Calculated properties

- a single Ru adatom on W(110) with In in a quarter of its top layer: transition-state theory on RPBE with r2SCAN+rVV10's prefactor (remark: not checked against measurements; the added element's arrangement is assumed; the prefactor is assumed, and may be tenfold off) kex per path, adatom ↔ surface atom (T = 25 °C) 6.4e-20 s⁻¹, kex per path, adatom ↔ surface atom (T = 100 °C) 1.4e-13 s⁻¹, kex per path, adatom ↔ surface atom (T = 250 °C) 2.5e-06 s⁻¹, kex per path, adatom ↔ surface atom (T = 400 °C) 0.026 s⁻¹
- adsorbed Co monomer on Cu(100) stretched biaxially by 1.5%: transition-state theory on PBEsol with r2SCAN+rVV10's prefactor (remark: not checked against measurements; the prefactor is assumed, and may be tenfold off) kex per path, adatom ↔ surface atom (T = 25 °C) 59 s⁻¹, kex per path, adatom ↔ surface atom (T = 100 °C) 8700 s⁻¹, kex per path, adatom ↔ surface atom (T = 250 °C) 2.6e+06 s⁻¹, kex per path, adatom ↔ surface atom (T = 400 °C) 6.2e+07 s⁻¹